First-principles data

MnPu2N2Te2 in C2/m, No. 12 by r2SCAN => Mn 3d PDOS per atom integrated over occupied states 5.3, mean energy of the filled manganese 3d states measured from the Fermi level -3.44 eV, Pu 6d PDOS per atom integrated over occupied states 2.0, mean energy of the filled plutonium 6d states measured from the Fermi level -3.85 eV, Pu 5f PDOS per atom integrated over occupied states 5.1, mean energy of the filled plutonium 5f states measured from the Fermi level -1.38 eV
Na3PuV2S6 in C2/m, No. 12 by r2SCAN => effective mass of electrons 15.00 mₑ